Simulation summary

ordered In₀.₅Ga₂Al₀.₅AsN₂ (No. 1) | MS2 (remark: doubtful: it includes the strain energy of another functional's geometry) | enthalpy of mixing ΔH_mix from the P3 end members InGa₄AlN₆ and InGa₄AlAs₆ 116.0 meV atom⁻¹
AlAs₃Ga₄InN₃ (No. 1) | SCAN+rVV10 (remark: doubtful: it includes the strain energy of another functional's geometry) | enthalpy of mixing ΔH_mix from the P3 end members InGa₄AlN₆ and InGa₄AlAs₆ 205.7 meV atom⁻¹